DFT results

## K$_{2}$Zn$_{2}$Te$_{2}$S in C2/m, No. 12
HSE06 hybrid DFT results
calculated band gap: 2.45 eV